Calculations on Rh8Ge [I4/mmm] with DFT-HSE06 yield a density of states N(E) averaged over approximately E_F ± 0.2 eV of 1.086 states/eV per atom.
Calculations on Ta₅WMo₄ [No. 123] with DFT-HSE06 (remark: without LO-TO splitting) yield a highest-frequency Γ mode without LO–TO splitting of 245 cm⁻¹.